Simulation summary

Calculations on the (010) surface of SrGa2In2 (Imm2) (4.9 Å film) with PBE+D4 yield a work function of 3.9 eV. With DFT-PBEsol, we obtain for a (110)-oriented ordered Ba0.1Sr0.1Ca0.8 surface (P4/m) (6.2 Å film) a work function of 2.7 eV. Calculations on a nanosheet of Pt3Se4Te2 (P3m1) (2 layers) with PBE+D3(BJ) (remark: doubtful) yield a work function of 4.8 eV. Calculations on the (110) surface of VAu4 (I4/m) (13.6 Å film) with DFT-PBEsol yield a work function of 5.0 eV. Calculations on the (11-20) surface of BaGa4Sn (P3m1) (4.8 Å film) with DFT-PBEsol yield a work function of 3.7 eV. With DFT-PBE, we obtain for a (0001)-oriented La3Sc surface (P6_3/mmc) (8.5 Å film) a work function of 3.2 eV. With DFT-PBE, we obtain for a (110)-oriented VNiSi surface (F-43m) (3.8 Å film) a work function of 4.4 eV. With DFT-PBEsol, we obtain for the (110) surface of NiO2 (I4/m) (20.0 Å film) a work function of 7.5 eV. Calculations on a (010)-oriented ordered NiGe0.5Si0.5 surface (Pmn2_1) (5.3 Å film) with DFT-PBE yield a work function of 4.7 eV. Calculations on a (110)-oriented CoNiAl2 surface (P4/mmm) (6.1 Å film) with DFT-PBEsol yield a work function of 4.7 eV. With DFT-PBE, we obtain for the (100) surface of Si5CGe4 (Imm2) (7.5 Å film) a work function of 4.6 eV. Calculations on a (100)-oriented CoCu2 surface (I4/mmm) (6.1 Å film) with DFT-PBE yield a work function of 4.2 eV. With DFT-PBE, we obtain for a (010)-oriented W2Mo surface (Fmmm) (9.0 Å film) a work function of 4.8 eV. With DFT-PBEsol, we obtain for a (10-10)-oriented Ni6Ge2P surface (P-62m) (5.3 Å film) a work function of 4.9 eV. With DFT-PBE, we obtain for a (11-20)-oriented Ti4CN3 surface (R-3m) (4.5 Å film) a work function of 3.5 eV. Calculations on the (001) surface of Co (Fm-3m) (12.3 Å film) with DFT-PBE yield a work function of 4.6 eV. In the lab, Co (fcc, Fm-3m) shows a work function of 5 eV.